Formula & Symmetry & Theory & Formation enthalpy [eV atom⁻¹] & expt. \\
\hline
C6H18Cl4MnN2 & P21/c & r²SCAN+rVV10 & -0.49 & - \\
AgZn2GaTe4 & I-42m & r²SCAN+rVV10 & -0.41 & - \\
HfTl₃F₇ & R3m & r²SCAN & -2.94 & - \\
InI & Cmcm & r²SCAN+rVV10 & -0.52 & formation enthalpy = -115.9 kJ/mol (orthorhombic, 298 K) \\